Calculated properties

At the r2SCAN level, Ca$_{3}$MgTe$_{8}$ [R$\bar{3}$, no. 148] shows an alloy formation enthalpy from the Pa$\bar{3}$ parent compounds MgTe$_{2}$ and CaTe$_{2}$ of 6.386 meV per atom.